HSE run on Be6SiC4 [P-4m2] finished: calculated minimum direct energy gap = 1.38 eV